Computed values

crystal	space group	case	functional	remark	result
TiO<sub>2</sub>	I4<sub>1</sub>/amd	anatase, shear system (011)[100], all other stress components zero	r²SCAN	-	stiffness of the softest long-wavelength acoustic mode at a shear strain of 14% 20.9 GPa
SiO<sub>2</sub>	P4<sub>1</sub>2<sub>1</sub>2	α-cristobalite structure, shear system (011)[100], remaining stresses zero	r²SCAN	-	stiffness of the softest long-wavelength acoustic mode at a shear strain of 35% 14.8 GPa; stiffness of the softest long-wavelength acoustic mode at a shear strain of 45.5% 8.0 GPa; stiffness of the softest long-wavelength acoustic mode at a shear strain of 47.2% 2.8 GPa
ZnO	P6<sub>3</sub>mc	B4 structure, biaxial tension with ε<sub>xx</sub> = ε<sub>yy</sub> and σ<sub>zz</sub> = 0, z ⊥ (10-10)	r²SCAN	past the first instability in r2SCAN	minimum acoustic tensor eigenvalue ρv² under 14% biaxial strain -24.9 GPa
SiC	F-43m	compressive loading in the [111] direction, uniaxial stress state	r²SCAN	-	lowest elastic wave modulus when strained 22% in compression 3.6 GPa
Hf	P6<sub>3</sub>/mmc	under (0001)[2-1-10] shear, all other stress components relaxed	r²SCAN	-	stiffness of the softest long-wavelength acoustic mode at a shear strain of 17.5% 2.2 GPa